Computed values

| formula | space group | case | functional | average distance between the defect P atom and 4 neighboring Si atoms [angstrom] |
|---|---|---|---|---|
| 4H-SiC | P63mc | Cl on C's site next to P on C's site, 4H polytype, charge -1, C1 symmetry | RPBE at r2SCAN's lattice | 2.126 |